DFT results

LaLuMg2 [Fm-3m] by r²SCAN -> net moment 0.0 μB per atom
cubic CuGaPt₂ [Fm3̄m] by GGA-PBE -> energy of formation -0.4 eV per atom